Computed values

TASK run on As on Ga's site near the interface of Al2O3 on In0.5Ga0.5As(110), 9.1 Å into the In0.5Ga0.5As from interface 2, the lower (110) face of In0.5Ga0.5As against Al2O3, at a site bonded to 4 As (remark: one site in one model; shallow levels aren't counted) finished: energetically favoured charge state with EF at the top of the In0.5Ga0.5As valence band = 2 e, q (EF at In0.5Ga0.5As CBM) = 0.00 e